With ωB97X-D3(BJ), we obtain for gaseous Mo(NtBu)Br2 (name: dibromo(tert-butylimido)molybdenum) a ZPE of 3.510 eV.